First-principles data

Q: What does HSE06-D3(BJ)//r2SCAN+rVV10 give for the reaction MoOCl3* + H2 → MoHCl3(OH)* on hydroxylated m-ZrO2(-111) surface (bridging OH density 4.5 nm⁻²) with the adsorbed O-MoOCl3* formed by O-H* + MoOCl4 → O-MoOCl3* + HCl (supercell area of 1.33 nm²) (remark: not checked against measurements)?
A: The energy barrier with respect to the adsorbed state is 1.93 eV, the apparent activation energy relative to the separated reactants is 1.73 eV and the ΔEr for forming the adsorbed products from the non-interacting reactants is 0.36 eV.

Q: What does transition-state theory on HSE06-D3(BJ)//r2SCAN+rVV10 give for the reaction O-H* + ZrCl4 → O-ZrCl3* + HCl at a full inhibitor layer of aniline (bound by aniline + OH* → C6H6N* + H2O; 4.2 per nm²) on amorphous HfO2 with 6.7 OH per 100 Å² of surface (A = 1.19 nm², P = 10 Pa) (remark: not checked against measurements; one patch of a glass that a learned potential made; with estimated vibrations)?
A: The log10 of the net turnover frequency in s⁻¹ at 150 °C, neglecting competing reactions is -7.3, the log10 of the net turnover frequency in s⁻¹ at 250 °C, neglecting competing reactions is -6.3 and the log10 of the net turnover frequency in s⁻¹ at 350 °C, neglecting competing reactions is -5.5.

Task: estimate the r2SCAN+rVV10 result for the reaction Mo(CO)6 → Mo(CO)5* + CO at a full inhibitor layer of (dimethylamino)dimethyl(octyl)silane (bound by SiMe2(nOct)(NMe2) + H* → SiC10H23* + C2H7N; 2.8 per nm²) on amorphous SiO2 with 4.1 OH per 100 Å² of surface (supercell area of 1.45 nm²) (remark: not checked against measurements; one patch of a glass that a learned potential made; the slab has a lower form).
Answer: ΔEr for forming the adsorbed products from the non-interacting reactants 2.03 eV

Q: What does r2SCAN+rVV10 give for the reaction RuO4 → RuO3* + O* on clean Cu(110) (supercell area of 1.08 nm²)?
A: The Ru–O separation at the saddle point for the bond that breaks is 2.50 angstrom, the lower bound on the imaginary frequency of the transition state is 42 cm-1 and the zero-point energy correction to the transition-state energy relative to the separated reactants is -0.02 eV.

Q: What does optB88-vdW//r2SCAN+rVV10 give for MoCl5 adsorbed on a full inhibitor layer of FC6H4NH2 (bound by FC6H4NH2 + OH* → C6H5NF* + H2O; 3.6 per nm²) on amorphous Al2O3 with 7.2 OH per 100 Å² of surface (supercell area of 1.11 nm²) (remark: not checked against measurements; one patch of a glass that a learned potential made; the adsorbed precursor is ionized, so this holds only at about one per cell; the slab has a lower form)?
A: The molecular adsorption energy (negative if bound) is -1.03 eV.

Task: estimate the rev-vdW-DF2//r2SCAN+rVV10 result for the reaction Ru(acac)3 → Ru(acac)2* + acac* (Ru(acac)3 = tris(acetylacetonato)ruthenium) at a full inhibitor layer of aniline (bound by aniline → C6H6N* + ½ H2; 1.9 per nm²) on clean Ru(0001) (supercell area of 1.57 nm²) (remark: not checked against measurements; its electronic state is in doubt).
Answer: ΔEr for forming the adsorbed products from the non-interacting reactants 0.14 eV

Task: estimate the optB88-vdW//r2SCAN+rVV10 result for bis(ethylcyclopentadienyl)ruthenium adsorbed on a full inhibitor layer of aniline (bound by aniline → C6H6N* + ½ H2; 3.9 per nm²) on Mo(110)-(2×1)-O (0.5 ML, threefold hollow sites) (supercell area of 1.82 nm²) (remark: not checked against measurements).
Answer: molecular adsorption energy (negative if bound) -0.86 eV

Q: What does transition-state theory on r2SCAN+rVV10 give for tetrakis(dimethylamido)hafnium adsorbed on a full inhibitor layer of butanal (bound by butanal → C4H7O* + ½ H2; 6.1 per nm²) on clean Co(0001) (A = 1.47 nm², P = 10 Pa) (remark: not checked against measurements; with estimated vibrations)?
A: The log₁₀ of the equilibrium fractional surface coverage of the undissociated molecule at 250 °C, reactions excluded is -10.5.

Task: estimate the transition-state theory on r2SCAN+rVV10 result for the reaction [C2H3O2]* + Hf(NMe2)4 → NMe2* + [C2H3O2]Hf(NMe2)3* (Hf(NMe2)4 = tetrakis(dimethylamido)hafnium) at a full inhibitor layer of acetic acid (bound by AcOH → C2H3O2* + H*; 3.2 per nm²), less one molecule per cell, on bare C54-TiSi2(001) (1.57 nm² cell, gas at 10 Pa) (remark: not checked against measurements; an unconfirmed saddle; the slab has a lower form; with estimated vibrations).
Answer: log10 of the rate constant from the adsorbed state in s⁻¹ at 250 °C -6.0

Task: estimate the rev-vdW-DF2//r2SCAN+rVV10 result for the reaction O-[C6H11]* + Ru(EtCp)2 → O-Ru(EtCp)* + [C6H11]EtCp (Ru(EtCp)2 = bis(ethylcyclopentadienyl)ruthenium) at a full inhibitor layer of 3-hexyne (bound by hexyne + H* → C6H11*; 3.1 per nm²) on TiN(111) capped by 1 ML O in the next-layer N positions, with one in three O bearing H (supercell area of 1.62 nm²) (remark: not checked against measurements; from a constrained structure, not a true saddle; other bonds change too).
Answer: apparent activation energy relative to the separated reactants 6.52 eV and energy barrier with respect to the adsorbed state 7.10 eV

Q: What does rev-vdW-DF2//r2SCAN+rVV10 give for ZrCl4 adsorbed on a full inhibitor layer of butanethiol (bound by BuSH → C4H9S* + ½ H2; 6.1 per nm²), less one molecule per cell, on clean W(110) (supercell area of 1.48 nm²) (remark: not checked against measurements; it binds more strongly between the inhibitors; the reference layer relaxed to a lower form)?
A: The molecular adsorption energy (negative if bound) is -0.40 eV.

Task: estimate the rev-vdW-DF2//r2SCAN+rVV10 result for (cyclopentadienyl)trimethoxohafnium adsorbed on model ruthenium native oxide, disordered RuO2 on Ru(0001), OH density 3.8 per nm² (supercell area of 1.57 nm²) (remark: not checked against measurements; includes a change of the surface's moments; includes a rearrangement of the surface; its electronic state is in doubt; one patch of a glass that a learned potential made).
Answer: molecular adsorption energy (negative if bound) -1.98 eV

Q: What does transition-state theory on HSE06-D3(BJ)//r2SCAN+rVV10 give for H2 adsorbed on Si(100)-(2×1), with one H on each dimer atom, carrying the product of Si-H* + Ru(tmm)(CO)3 → Si-Ru(CO)3(tmm·H)* (A = 1.18 nm², P = 10 Pa) (remark: not checked against measurements; the precursor's own reaction is doubtful)?
A: The log₁₀ of the equilibrium fractional surface coverage of the undissociated molecule at 250 °C, reactions excluded is -7.0.

Task: estimate the rev-vdW-DF2//r2SCAN+rVV10 result for the reaction C4H12NOSi* + H* → C4H13NOSi at a full inhibitor layer of bis(dimethylamino)dimethylsilane (bound by SiMe2(NMe2)2 + H* → SiC4H12N* + C2H7N; 2.0 per nm²) on Mo native oxide, modeled as a-MoO3 with 4.1 OH/nm² (supercell area of 1.46 nm²) (remark: r2SCAN+rVV10 missed its lab check on layers' densities and losses; one patch of a glass that a learned potential made).
Answer: ΔE‡ 1.58 eV and ΔE_rxn (separated products) 1.90 eV

Q: What does transition-state theory on r2SCAN+rVV10 give for the reaction N-H* + RuCp2 → N-Ru(C5H5)* + CpH (RuCp2 = bis(cyclopentadienyl)ruthenium) on amorphous Si3N4 with 4.3 F and 4.3 NH per nm² (1.16 nm² cell, gas at 10 Pa) (remark: this method missed its lab check on sticking probabilities; a higher saddle may lie on the way; its edge-sharing tetrahedra may be unusually reactive; one patch of a glass that a learned potential made; the slab has a lower form)?
A: The Arrhenius activation energy at 250 °C, relative to the adsorbed state is 2.37 eV, the log10 of the prefactor of the reaction from the adsorbed state in s⁻¹ at 250 °C is 12.9, the log10 of the rate constant from the adsorbed state in s⁻¹ at 250 °C is -10.0, the log kb (base 10, backward reaction, s⁻¹) at 250 °C is 4.8 and the log10(r_fwd / s⁻¹) per site at 250 °C, reverse reaction neglected is -16.8.

Task: estimate the r2SCAN+rVV10 result for the reaction Ru(EtCp)* + H2 → RuH* + EtCpH on Cu2O(100) with 5.6 bridging OH per nm² (a model of copper's native oxide), carrying the product of O-H* + Ru(EtCp)(NC4H4) → O-Ru(EtCp)* + pyrrole (supercell area of 1.43 nm²) (remark: the precursor's own reaction is doubtful).
Answer: length of the Ru-H bond created by the reaction, measured in the product 1.62 angstrom